First-principles data

Crystal  Space group  Case  Functional  Result
Ga2SiSe  I-42d, no. 122  -  r2SCAN  mean electron effective mass 0.19 electron masses
Zn6S2TeSe3  P1, no. 1  -1.5% [001] uniaxial strain  MACE-MPA-0 (machine-learned potential)  volume 23 Å³ per atom
ordered In0.5Ga0.5AlO3  R-3, no. 148  -1% [0001] uniaxial strain  r2SCAN  lattice constant a 5.089 Å; lattice constant c 13.95 Å; density 5.327 g/cm³; mean distance to the nearest neighbour 1.897 Å; shortest distance from Al to its first shell of neighbours 1.854 Å; longest distance from Al to its first shell of neighbours 2.042 Å
LaGa2Al4  Cmmm  -  PET-OMAD-S (machine-learned potential)  volume 19 Å³ per atom
CuAl4  R-3m, no. 166  -  rev-vdW-DF2  calculated band gap 0.0 eV
CsKPbF6  P3m1  -  LDA  calculated smallest direct gap 3.509 eV
LiLuNiSn  F-43m, no. 216  under biaxial strain of +1% in the (001) plane  HSE06  volume 17 Å³ per atom
Hf3Ru6In2Ga  Immm, no. 71  -  r2SCAN+SOC  volume 16 Å³ per atom
TaRh4Al5  P4/mmm, no. 123  -  HSE06  calculated band gap 0.0 eV
B2 NiAl  Pm-3m, no. 221  -  optB88-vdW  density of states within about 0.2 eV of the Fermi level 0.417 states/eV per atom; mean Fermi velocity 7.039 10⁵ m/s
NiAl5  C2/m, no. 12  -  MACE-MPA-0 (machine-learned potential)  bulk modulus 102 GPa
RbFeSe2  C2/c, no. 15  under biaxial strain of +0.8% in the (010) plane  HSE12s  calculated band gap 2.4 eV